[HSE06] V₃N₂ [R3̄c], (0001) surface, t_film = 4.7 Å: computed Eg = 0.00 eV
[PBEsol] MgPtAs [F-43m], (110) surface, 6.4 Å film: vacuum work function = 4.35 eV
[MACE-MPA-0 (machine-learned potential)] HfTi₂V₂N₅ [I4/mmm]: formation energy from the elements = -1.49 eV atom⁻¹
[PBEsol] Ti3MnPd4 [P4/mmm]: V/N = 14.4 Å^3/atom
[PBEsol] Ta₂SnO₆ [C2/m], (010) surface, t_film = 5.8 Å: valence band maximum below the vacuum level = 5.80 eV
[PET-OMat-S (machine-learned potential)] CaRhBi [Pnma]: V/N = 23.7 Å^3/atom
[HSE06] Rb₂Au₂SeTe [Amm2], (010) surface, t_film = 14.0 Å (remark: doubtful: the cells may differ in a second way, such as a distortion that only some of them made, so their differences needn't come from the stated change): electron affinity = 2.34 eV
[r2SCAN] Ruddlesden-Popper Ba2SnO4 [I4/mmm], (100) surface, 10.4 Å film: E_surf = 1.00 J m⁻²